[DFT (r2SCAN)] GdNi₂Sn (P6₃/mmc): maximum magnetic moment on an individual atom = 7.08 μ_B, magnetic polarization J = 1.18 T, magnitude of the spin polarization at the Fermi level = 10 %, lowest energy among non-FM spin configurations, referenced to FM = 5 meV per magnetic atom